Calculated properties

Task: estimate the MACE-MPA-0 (machine-learned potential) result for hexagonal GaTa2ZrC2 (space group P63mc) (remark: without LO-TO splitting).
Answer: highest zone-center phonon frequency 575 cm-1

Q: What does optPBE-vdW give for HfO2 (space group Pca21) (+1% uniaxial strain along [100])?
A: The energy relative to the unstrained cell is 0.953 meV/atom and the uniaxial stress, positive in tension is 2.910 GPa.

Task: estimate the PET-OMat-S (machine-learned potential) result for tetragonal CrVMoTaC2 (space group P4mm) (+2% axial strain in the [110] direction) (remark: without LO-TO splitting).
Answer: highest zone-center phonon frequency 661 cm-1

Q: What does PET-OMAD-S (machine-learned potential) give for tetragonal GeSi4C4Sn (space group I-4)?
A: The volume is 13.1 Å³/atom.

Task: estimate the GGA-PBEsol result for orthorhombic Zn2PN3 (space group Cmc21) (+1% axial strain in the [100] direction) (remark: without LO-TO splitting).
Answer: highest zone-center phonon frequency 965 cm-1

Task: estimate the LDA result for tetragonal Sb3Se2 (space group I4/mmm).
Answer: calculated band gap 0.00 eV

Task: estimate the rVV10 result for monoclinic MoO2I2 (space group C2/c) (under an applied pressure of 4 GPa) (remark: without LO-TO splitting).
Answer: highest zone-center phonon frequency 817 cm-1

Task: estimate the GGA-PBEsol result for orthorhombic Cu2SiSe3 (space group Imm2) (under an applied pressure of 1 GPa) (remark: without LO-TO splitting).
Answer: highest zone-center phonon frequency 421 cm-1